VPb2Br6 [C2/m] by LDA => lowest optical phonon at the zone centre (negative if imaginary) 38.63 cm⁻¹
cubic PtRuZrSc [F-43m], +2% (001) biaxial strain by PET-OMat-S (machine-learned potential) => lowest optical phonon at the zone centre (negative if imaginary) 97.14 cm⁻¹
Si7C [I-42m], at 10 GPa by r2SCAN => lowest optical phonon at the zone centre (negative if imaginary) 164.7 cm⁻¹, mean lattice thermal conductivity at 300 K 102.9 W/(m K), lattice thermal conductivity across the c axis at 300 K 108.0 W/(m K), lattice thermal conductivity along the c axis at 300 K 92.93 W/(m K), mean lattice thermal conductivity at 300 K with a single isotope of each element 108.5 W/(m K)
hexagonal SnNi3, +0.8% (10-10) biaxial strain by SevenNet-l3i5 (machine-learned potential) => lowest optical phonon at the zone centre (negative if imaginary) 83.10 cm⁻¹
monoclinic Ag3Fr2Cl5 [C2/m], using the Fr2Na3Cl5 cell parameters by PBEsol => lowest optical phonon at the zone centre (negative if imaginary) -68.62 cm⁻¹
full-Heusler FeCo2Si, -1.2% strain applied along the [001] axis by HSE06 => lowest optical phonon at the zone centre (negative if imaginary) 255.1 cm⁻¹
GaAl3N3As [Pm] by PBEsol => lowest optical phonon at the zone centre (negative if imaginary) 83.88 cm⁻¹
trigonal ZnSnMg4O6 [P-3m1] by SevenNet-0+D3(BJ) (machine-learned potential) => lowest optical phonon at the zone centre (negative if imaginary) -80.53 cm⁻¹
RuGa2Al6 [P-62m] by PBEsol => lowest optical phonon at the zone centre (negative if imaginary) 92.53 cm⁻¹
rhombohedral GeSi7C2 [R3m], at 4 GPa by MACE-MPA-0 (machine-learned potential) => lowest optical phonon at the zone centre (negative if imaginary) 63.40 cm⁻¹
rhombohedral Bi2Sb2S3Te3 [R-3m] by LDA => lowest optical phonon at the zone centre (negative if imaginary) 22.55 cm⁻¹
rhombohedral Hg3Mg2Se3Te2 [R3m], +3% biaxial strain in (0001), no Poisson relaxation by PET-OMAD-S+D3(BJ) (machine-learned potential) => lowest optical phonon at the zone centre (negative if imaginary) 16.33 cm⁻¹
cubic BiMgNa [F-43m] by AM05 => lowest optical phonon at the zone centre (negative if imaginary) 158.8 cm⁻¹
rhombohedral InGa3S6 [R3] by r2SCAN => lowest optical phonon at the zone centre (negative if imaginary) 68.51 cm⁻¹
Cu2HgSiSeTe3 [Cm] by PET-OMAD-S (machine-learned potential) => lowest optical phonon at the zone centre (negative if imaginary) 28.39 cm⁻¹
rhombohedral ZnMg3Se2Te2 [R3m] by HSE06 => lowest optical phonon at the zone centre (negative if imaginary) 35.35 cm⁻¹